According to ωB97M(2) with measured sublimation enthalpies, the reaction WH2Cp2(g) → W(s) + 5/3 CHCCHCHCCH(g) + 8/3 H2(g) (remark: the same calculation in ωB97M-V missed its lab check) has a heat of reaction at 298 K (ΔH) of 7.13 eV.